Computed values

formula  symmetry  functional  Poisson's ratio (Voigt–Reuss–Hill average)  polycrystalline longitudinal sound velocity [km/s]  shear sound speed (polycrystalline) [km/s]  θ_D from elastic constants [K]
HfGeSi4N8  F-43m  GFN1-xTB (tight binding)  0.271  7.637  4.281  660.9